| crystal | case | functional | remark | lowest eigenvalue of the elastic dipole tensor in charge state +3, with the Fermi level at the VBM (positive for lattice expansion) [eV] | elastic dipole tensor, middle principal component, q = +3, EF at VBM, positive if the defect expands the lattice [eV] | largest principal value of the elastic dipole tensor in charge state +3 with the Fermi level at the VBM (positive for lattice expansion) [eV] |
|---|---|---|---|---|---|---|
| m-hafnium oxide | copper–silicon defect pair (Cu_i–Si_Hf), minimum-energy configuration at every charge state | DD-r2SCAN | not checked against measurements | -11.5 | 5.9 | 11.8 |